Q: What does PET-OMAD-S (machine-learned potential) give for TiNb<sub>4</sub> (C2/m)?
A: The ΔH<sub>f</sub> is 0.02 eV/atom.